Crystal, Space group, Case, Functional, Theoretical band gap [eV]
rhombohedral hafnium(IV) telluride, R-3m, "two-dimensional crystal, 3L", rev-vdW-DF2, 0.00
monoclinic Cd₄HgS₄Se(010) surface, Cm, t_film = 6.2 Å, HISS, 2.78
orthorhombic TaW₃Mo₄(100) surface, Immm, t_film = 7.9 Å, HISS, 0.00
monoclinic Ca₂AlGeAs(010) surface, P2₁/m, t_film = 8.5 Å, r²SCAN+rVV10, 0.55